{"formula": "O diffusion toward the bulk at the Al-terminated Al3Ta(110) surface", "case": "1.4 × 10¹⁴ O atoms/cm², from the preferred adsorption site to the preferred site up to 2.15 Å below the surface", "xc": "r²SCAN+rVV10 on rescaled rev-vdW-DF2 geometries", "remark": "not checked against measurements", "overall classical barrier height (ZPE excluded) [eV]": 2.92}
{"formula": "Cu(100) whose terrace holds 3.9 Br atoms per nm²", "case": "etch step *CuBr + *Br → CuBr2(g) (the Cu is an adatom, and takes Br from the terrace), cell area 1.01 nm²", "xc": "r²SCAN+rVV10", "remark": "not checked against measurements; the open-shell product is less sure", "largest cumulative energy rise from any state to a later one on the reaction and desorption pathway [eV]": 3.91}
{"formula": "Ru(0001) whose terrace holds 1.0 F atoms per nm²", "case": "etch step *RuO3 + *F → RuO3F(g) (the Ru is an adatom, and takes F from the terrace), cell area 1.01 nm²", "xc": "RPBE//r²SCAN+rVV10", "remark": "not checked against measurements; other bonds change too; the open-shell product is less sure", "largest cumulative energy rise from any state to a later one on the reaction and desorption pathway [eV]": 3.72}
{"formula": "4H-SiC(000-1) passivated with hydrogen except at the sites involved", "case": "reaction H(g) + NH2* → NH* + H2(g) (abstraction by a radical) at a surface C atom, next to one H-capped C atom, supercell area 0.98 nm²", "xc": "HSE06-D3(BJ)//r²SCAN+rVV10 with a ωB97M-V cluster correction", "remark": "r2SCAN+rVV10 missed its lab check on barriers; no saddle was found", "overall barrier Eb (biggest climb from any state to a downstream state, up to and including desorption) [eV]": 0.11}
{"formula": "Ti(0001) whose terrace holds 0.8 Br atoms per nm²", "case": "etch step *TiBr2 + *Br → TiBr3(g) (the Ti is an adatom, and takes Br from the terrace), cell area 1.19 nm²", "xc": "r²SCAN+rVV10", "remark": "not checked against measurements; other bonds change too; r2SCAN+rVV10's magnetism here may be an artefact; the open-shell product is less sure", "largest cumulative energy rise from any state to a later one on the reaction and desorption pathway [eV]": 5.24}
{"formula": "migration of the H atom deeper into W at its (110) surface", "case": "most weakly bound H adatom at a coverage of 15.8 atoms/nm² (9 per cell), the rest remaining adsorbed, from its most stable surface site to its most stable subsurface site within 2.15 Å of the surface", "xc": "RPBE on rescaled rev-vdW-DF2 geometries", "remark": "not checked against measurements; the saddle leads to a state with another adatom moved", "overall classical barrier height (ZPE excluded) [eV]": 1.25}
{"formula": "migration of the F atom deeper into Rh at its (111) surface", "case": "1.8 F atoms/nm², from its most stable site on the surface to that 2.15 to 4.3 Å deep", "xc": "RPBE on rescaled rev-vdW-DF2 geometries", "remark": "not checked against measurements; the saddle leads to a state with a displaced host atom", "overall classical barrier height (ZPE excluded) [eV]": 6.54}
{"formula": "inward hopping of C atoms at the stepped (321) facet of Mo", "case": "1.8 × 10¹⁴ C atoms/cm², from the preferred adsorption site to the preferred site up to 2.15 Å below the surface", "xc": "r²SCAN+rVV10 on rescaled rev-vdW-DF2 geometries", "overall classical barrier height (ZPE excluded) [eV]": 1.89}